Calculated properties

With DFT (r2SCAN), we obtain for ZnWN2 [P63/mmc] a ΔEf of -0.41 eV per atom.

Calculations on Au3Mn2Sb3 [P-1] with r2SCAN+rVV10 yield a ΔEf of -0.16 eV per atom.

Calculations on Gd2TaO5 [P21/c] with DFT (r2SCAN) yield a ΔEf of -3.35 eV per atom.

With r2SCAN+rVV10, we obtain for F8TaY [P-1] a ΔEf of -3.92 eV per atom.